crystal & space group & functional & bulk modulus [GPa] \\
\hline
ZnAl$_{2}$SiN$_{4}$ & I-42m & r2SCAN+rVV10 & 216 \\